First-principles data

Crystal & Space group & Case & Method & Strain energy [meV per atom] & Mean biaxial stress (tension positive) [GPa] \\
\hline
LiLa$_2$FeO$_6$ & R$\bar{3}$, No. 148 & under biaxial strain of -2.4% in the (0001) plane & CHGNet 0.3.0 (machine-learned potential) & 7.631 & -4.519 \\